{"compound": "hexagonal ScAgSn", "space_group": "P63mc", "system": "Cd-for-Sn substitution (CdSn), 1 in 12", "method": "r2SCAN", "substitution energy [eV]": 1.18}